Computed values

amorphous Si₂N₂O with 1.7 × 10¹⁴ NH₂/cm², 3.4 × 10¹⁴ OH/cm² and 3.4 × 10¹⁴ NH/cm², etch step (*N)(*O)2Si(NH2) + HF(g) → (*N)(*O)SiF(NH2) + *OH (HF breaking the Si-O back bond), at the Si that starts bonded to O at 1.63, O at 1.64, N at 1.71 and N at 1.72 Å, whose 1.63 Å bond breaks, 1.18 nm² cell; r2SCAN+rVV10 (remark: this method missed its lab check on barriers; its edge-sharing tetrahedra may be unusually reactive; one patch of a glass that a learned potential made; one site of one small amorphous model; the surface is metastable, as it has a lower form); E(TS) − E(adsorbed reactants): 1.05 eV; E(TS) − E(separated reactants): 0.06 eV; reverse barrier height: 0.42 eV
gas-phase ligand exchange between VCl₄ and SiH(CH₃)₃ to form VHCl₃ and SiCl(CH₃)₃; ωB97X-D3(BJ); reacting V-Cl bond length in reactant 1: 2.12 Å; Mayer bond order in reactant 1 of the V–Cl bond involved in the reaction: 1.20; Hirshfeld charge of V in the first reactant: 0.34 e; length of the silicon–hydrogen bond that reacts in the second reactant: 1.49 Å; MBO of the reacting Si–H bond in reactant 2: 0.94; Hirshfeld partial charge on the Si atom of the second reactant: 0.36 e
α-beryllium monoxide, substitutional Ag on the Be site; r2SCAN meta-GGA; nearest-neighbour distance dNN of Ag (neighbour: O), charge +2: 1.96 Å; off-center displacement of Ag (charge state +2): 0.25 Å; nearest-neighbour distance dNN of Ag (neighbour: O), charge +1: 1.97 Å; off-center displacement of Ag (charge state +1): 0.21 Å; nearest-neighbour distance dNN of Ag (neighbour: O), charge -1: 2.07 Å; off-center displacement of Ag (charge state -1): 0.06 Å
tetragonal lead titanate in No. 99, Br_O defect, on the 1b site with 1 Ti neighbours at a mean 1.76 Å; r2SCAN with HSE06 band edges + a polaron self-interaction correction (remark: the host's gap is unsure; this method missed its lab check); charge-state transition level (+/0) referenced to the VBM: 2.64 eV; charge-state transition level (+/0) under the CBM: 0.41 eV
Si-O bond breaking by H₃PO₄ + H₃O⁺ (aqueous, SiO_xN_y cluster model Si(NH₂)(OH)₂-OSiH₃), 3 further explicit waters, etchant at 1 mol/L, its parts already together, associative path; ωB97M-V/C-PCM//B3LYP-D4 (remark: this method missed its lab check; the change with temperature is unreliable; B3LYP-D4 and ωB97M-V disagree, so the saddle may be misplaced); per-bond log10 TST rate (rate in s⁻¹) for 1 M preassociated etchant at T = 80 °C: 6.3; per-bond log10 TST rate (rate in s⁻¹) for 1 M preassociated etchant at T = 160 °C: 5.5
4H-SiC (space group P6₃mc) in which Zn replaces 2.78% of the Si atoms (1.3×10²¹ cm⁻³), periodic array of neutral dopants, site beside 4 C (hexagonal), at the undoped r2SCAN lattice, site symmetry 3m, no spin-orbit coupling; r2SCAN meta-GGA (remark: not checked against measurements; another form is close in energy, and other methods may prefer it; the valence band edge is ill-defined); theoretical mean in-gap impurity-band position ⟨EIB⟩ − E_VBM (minority spin): 0.44 eV; theoretical minimum energy E_min of the impurity-derived minority-spin gap states (vs. VBM): 0.23 eV; theoretical energy above Ev of the top of the minority-spin impurity band in the band gap: 0.73 eV; occupied fraction of the minority-spin impurity band in the gap: 5 %; Zn contribution to the minority-spin impurity band in the band gap: 17 %; proportion of the impurity-induced minority-spin gap states on the zinc atom's nearest neighbours: 40 %
interstitial hydrogen in amorphous indium tin oxide (In:Sn = 1:1), mean over sites, Fermi level at the conduction band minimum, against ½H2; r2SCAN meta-GGA (remark: a learned potential made the glass; not checked against measurements); formation energy in charge state +1: -1.42 eV; E_f (q = -1, hydride only at q = -1): 1.86 eV
TiN in Fm-3m, ordered alloy with O on 1 of 8 N sites, neutral Ti8N7O cell of symmetry Fm-3m; DFT (PBEsol); average cell edge a reduced to the host unit cell: 4.212 Å
aqueous cleavage of the Si-O bond of Si(OH)2-O in the ring Si(OH)2O(SiH2O)2 (a cluster model of strained SiO2) by OH⁻ with N(CH3)4⁺, 3 further explicit waters, etchant at 1 mol/L, its parts already together, associative path; ωB97M-V/C-PCM//B3LYP-D4 (remark: this method missed its lab check); Gibbs free energy of activation ΔG‡ at 25 °C for the greatest climb from the reactants or any previously reached minimum: 57.6 kJ/mol; per-bond log10 TST rate (rate in s⁻¹) for 1 M preassociated etchant at T = 25 °C: 2.7
aqueous oxidation of the Ge-H bond of Ge(GeH3)3-H (a cluster model of germanium) by H2O2 with F⁻, 3 further explicit waters, etchant at 1 mol/L, its parts already together, one-step oxidation; r2SCAN-D4/SMD//B3LYP-D4 (remark: this method missed its lab check; B3LYP-D4 and ωB97M-V disagree, so the saddle may be misplaced; ωB97M-V's barriers for Ge and SiGe are far above those from measured etch rates); Gibbs free energy of activation ΔG‡ at 25 °C for the greatest climb from the reactants or any previously reached minimum: 87.6 kJ/mol; per-bond log10 TST rate (rate in s⁻¹) for 1 M preassociated etchant at T = 25 °C: -2.6
a-GaZnO (Ga:Zn = 1:5), O atom (neighbours Ga at 1.83 Å (which has 4 O), Zn at 1.93 Å (4 O), Zn at 2.03 Å (4 O), Zn at 2.06 Å (3 O); 2.45 Å from the defect) at an O vacancy holding one H (charge +1; as H on metal; the missing O was bonded to 1 Ga and 2 Zn; nearest metals Zn at 1.7 Å, Zn at 1.9 Å, Ga at 2.4 Å, Zn at 2.8 Å and Zn at 2.8 Å); LAK on r2SCAN geometries (remark: such values missed their lab check; a learned potential made the glass); C_Q(¹⁷O): -2.80 MHz; asymmetry parameter of the nuclear quadrupole interaction: 0.17
IrAl in Pm-3m, Co migration by the vacancy mechanism, on Ir's site, paired with a vacancy of Ir; r2SCAN meta-GGA (remark: not checked against measurements; the ideal crystal is unstable in this method; may not be converged with the cell's size); Eb(solute–vacancy), with Eb > 0 for attraction: -0.24 eV
zinc-blende InP in F-43m, P on In's site, net spin 0 μB at charge +2 and 1 μB at charge +1; r2SCAN meta-GGA (remark: this method missed its lab check); charge-state transition level (2+/+) referenced to the VBM: 0.69 eV; charge-state transition level (2+/+) under the CBM: 0.34 eV
CCF* on Ir(100); rev-vdW-DF2; minimum adsorbate–surface C–Ir distance: 1.98 Å; r(C–C) within the adsorbate: 1.44 Å; intra-adsorbate C–F bond length: 1.34 Å
HZO (HfZrO₄) in No. 7, N_O-Sr_Hf, polar orthorhombic phase, Hf and Zr in alternate (001) planes, charge +1, at a 3-fold site of O, C1 symmetry, atom: the defect's N, with 2 O, 1 Zr, 1 Sr and 1 Hf as neighbours; r2SCAN meta-GGA; Einstein frequency along the stiffest axis (all other atoms fixed): 740 1/cm; second-highest vibrational wavenumber from the single-atom partial Hessian (all other atoms frozen): 632 1/cm; Einstein wavenumber along the softest principal axis (all other atoms fixed): 455 1/cm
the reaction Rh(C2H4)2(acac)* → Rh(CH3C(O)CHC(CH2)O)(C2H4)2* + H* on Rh(111) precovered with 1.3 acac per nm², 1.57 nm² cell, acac: acetylacetonate; optB88-vdW//rev-vdW-DF2 (remark: the same calculation in rev-vdW-DF2 missed its lab check on clean surfaces' barriers); activation barrier relative to the adsorbed reactant: 0.63 eV; transition-state energy relative to that on the clean surface, both referenced to the gas phase: 0.15 eV
silicon carbide (SiC) in No. 216, Si-site Sc in the core of the 30° Si-core Shockley partial, Burgers vector 1/6⟨112⟩, line along ⟨110⟩, glide plane (111), core structure: glide set, with its core atoms paired along the line, one defect per 12.3 Å of line; HSE06 on r2SCAN geometries (remark: not checked against measurements); lowest-formation-energy charge state in the dislocation core, EF at midgap: 1 e; equilibrium charge state q in the bulk for EF = E_VBM + Eg/2: -1 e; Fermi level above the bulk VBM at which the defect at the core changes between charge states +1 and -1: 1.42 eV; charge transition level ε(0/-1) in the bulk, relative to the VBM: 0.57 eV
hydroxylated α-Al2O3(0001), with 15.3 bridging OH per nm², band of the Al-O stretch of OH bonded to two Al (3 modes per cell) at the reacting site after the step O-H* + HfCl4 → O-HfCl3* + HCl, 1.4 nm² cell; rev-vdW-DF2 (remark: such values missed their lab check in r2SCAN+rVV10; the product may have lower forms; less sure, as it couples to atoms that were held); intensity-weighted band centre (harmonic): 683 1/cm
clean (111) surface of platinum, O atom (bonded to H and C) of intact adsorbed HCOOH, coverage 0.94 per nm²; r2SCAN ΔSCF on r2SCAN+rVV10 geometries; O 1s core-level binding energy (CLBE, Fermi-level reference, aligned to one measured peak): 533.06 eV
Si₃Ge:Be (P-4m2, [Be] = 7.5×10²⁰ cm⁻³, 6.25% of Ge sites), ordered alloy, periodic array of neutral dopants, at the undoped r2SCAN lattice, no spin-orbit coupling; TASK on r2SCAN geometries (remark: the same calculation in HSE06 missed its lab check); m_opt (pristine host, rigid-band model, equal hole density): 0.344 mₑ; unscreened intraband plasma energy ħω_p of the dopant-free host with the Fermi level rigidly shifted to the same hole density: 2.46 eV
amorphous In-Ga-Zn oxide (In:Ga:Zn = 10:1:1), O atom (bonded to 4 In at 2.09 to 2.21 Å), defect-free, quenched sample 6; HSE06 on r2SCAN geometries (remark: such values missed their lab check; a learned potential made the glass); C_Q(¹⁷O): 2.18 MHz
interstitial H in the subsurface of Si/Ti-terminated TiSi(210), axes b < c < a, the most weakly bound atom of an adsorbed layer of 10.3 H atoms/nm² (10 per cell), with the others left on the surface, most stable site up to 2.15 Å deep; rev-vdW-DF2 (remark: this method missed its lab check on pure metals); energy relative to the adsorbed state H*: -0.02 eV
SiH₄(ads) → SiH₃(ads) + H(ads) on MoSi₂(112) (tetragonal, Si termination, Br precoverage 6.5 nm⁻²), 1.24 nm² cell; rev-vdW-DF2 (remark: this method missed its lab check on clean surfaces' barriers; the surface itself rearranges; the layer rearranges into a higher form than its reference, and a lower one may exist; the layer has a lower arrangement that the search missed); Ea of the reverse step, with the products adsorbed apart as the reference: 0.58 eV
bare anatase TiO2(101), C atom (in C3H7O; bonded to H, O and 2 C) of the adsorbed product of the step Ti(OiPr)4 → Ti(OiPr)3* + OiPr*, coverage 0.86 per nm²; r2SCAN ΔSCF on r2SCAN+rVV10 geometries (remark: not checked against measurements; the product may have lower forms); core-level C 1s binding-energy shift (relative to C bonded to H, O and 2 C in gaseous Ti(OiPr)4): -0.09 eV; initial-state part of the C 1s shift (relative to C bonded to H, O and 2 C in gaseous Ti(OiPr)4): 1.14 eV; final-state (screening) part of the C 1s shift (relative to C bonded to H, O and 2 C in gaseous Ti(OiPr)4): -1.23 eV